{"formula": "Zr", "sg": "P63/mmc", "case": "Ni migration by the interstitial mechanism", "xc": "r²SCAN", "remark": "this method missed its lab check", "E_saddle,max − E_sub [eV]": 0.29}